Calculated properties

formula; symmetry; case; theory; calculated energy band gap [eV]
Zr2CSi; R-3m; -; GGA-PBEsol; 0.00
Cu₅NiSn₂; Amm2, #38; P = 10 GPa; GGA-PBE; 0.00
InNbO4; P2/c; -; HSE06@PBE; 4.93
titanium orthosilicate (TiSiO₄); I4₁md, #109; -; DFT-LDA; 1.40
MgHfTiO5; Amm2; -2% biaxial strain in the (100) plane; GGA-PBE; 3.13
Al₄PAs₃; Cm, #8; in the unit cell of Ga₄PAs₃; HSE06+D3(BJ); 2.15
V2Te2P; -; sheet; r²SCAN; 0.00
RuIr2NbO8; Cmm2; -; r²SCAN; 0.00